compound & symmetry & case & experiment & theory & remark & result \\
\hline
Ti2MnFe & Fm-3m & - & - & r²SCAN & - & G 45 GPa; Young modulus 106 GPa \\
Co2Th3N5 & Immm & - & - & HSE06 & - & calculated band gap E_g 0.00 eV \\
ordered BeTe0.8Se0.2 & I-4 & - & - & HSEsol & - & magnetic moment 0.00 μB per atom \\
yttrium nitride & P6_3/mmc & - & YN (Fm-3m): band gap = 1.5 eV & r²SCANh & - & calculated band gap E_g 1.70 eV \\
In3Mo2Te4Se3 & P-6 & - & - & r²SCAN+rVV10 & - & magnetic moment 0.00 μB per atom \\
InGe6Se8 & R-3 & (0001) surface & - & r²SCAN & on (0001), next to Ge and Se & r²SCAN barrier height E_b for dissociative chemisorption of gaseous H2 0.87 eV; r2SCAN TS energy for H2 dissociation relative to the gas-phase molecule and clean surface 0.87 eV \\
HfZr4N & C2/c & - & - & r²SCAN & - & average volume per atom 20.0 A^3/atom \\
Al5As3Se3 & Cm & - & - & r²SCAN+rVV10 & - & G 32 GPa; Young modulus 80 GPa \\
HfZrFe4Si2 & P4/mmm & (112) surface, no spin & - & r²SCAN & - & surface energy σ 2.50 J/m^2 \\
Ta2ReOs4GeB2 & P4/mbm & (100) slab & - & r²SCAN & - & surface energy σ 2.99 J/m^2 \\
Mn2Fe3GeSi2 & Cmcm & - & - & r²SCAN & - & average volume per atom 12.3 A^3/atom \\
TlGa3(BO3)4 & P2_1/c & - & - & r²SCAN+rVV10 & - & electron density-of-states effective mass 0.65 m_e; hole density-of-states effective mass 7.33 m_e; closest approach in energy of the next band to the lowest conduction band in the vicinity of the CBM 0.83 eV; effective electron mass m_n* in the direction of lowest mass 0.53 m_e; heaviest principal electron mass 1.06 m_e; splitting between the spin-up and spin-down conduction band minima 0.00 eV \\
YAlI6 & Fdd2 & - & - & r²SCAN+rVV10 & - & formation enthalpy -1.14 eV/atom \\
Li4CuGaSe4 & P2_1/m & - & - & r²SCAN & - & D_calc 4.20 g/cm3; E_hull (compound itself excluded from the hull) 38 meV atom⁻¹; E_coh 3.37 eV/atom \\
Ca5N3 & C2/m & (100) slab & - & r²SCAN & on (100), C next to Ca, H to Ca and N & r²SCAN barrier height E_b for dissociative chemisorption of gaseous CH4 0.39 eV; activation barrier E_a for CH4(ads) dissociation calculated with the r2SCAN functional 0.46 eV; r2SCAN TS energy for CH4 dissociation relative to the gas-phase molecule and clean surface 0.39 eV \\
GaSi3C3N & R3m & - & - & r²SCAN & - & E_hull (compound itself excluded from the hull) 52 meV atom⁻¹ \\
ordered Rb0.5Na0.5CaReO5 & P4/nmm & - & - & HSE06 & - & calculated smallest direct gap 3.29 eV \\
Zn20Si20AsN39 & P1 & - & - & r²SCAN & - & G 122 GPa; Young modulus 305 GPa \\
ordered AlAs0.75P0.25 & I-42m & - & - & HSE06 & - & calculated band gap E_g 2.01 eV \\
AgTaO3 & R-3 & - & - & r²SCAN & - & Wulff-shape surface energy Σγ_hkl A_hkl/ΣA_hkl 0.61 J/m^2; fraction of the Wulff shape covered by the predominant {hkl} family 30 %; equilibrium morphology flatness 1.85; elongation of the Wulff shape 1; Wulff shape sphericity Ψ 0.89; 5 nm particle formation energy -2.139 eV/atom \\
In4ZrSe6 & P-3m1 & - & - & HSE06 & - & calculated smallest direct gap 1.37 eV; calculated energy gap including spin-orbit interaction 0.95 eV \\
Ti3Hg4B4 & P-3m1 & - & - & r²SCAN & - & formation enthalpy -0.58 eV/atom \\
Ni3Al2Si3 & R-3m & - & - & r²SCAN & - & bulk modulus B_0 168 GPa \\
bismuth selenide & P6_3mc & - & - & vdW-DF3-opt2 & - & magnetic moment 0.00 μB per atom \\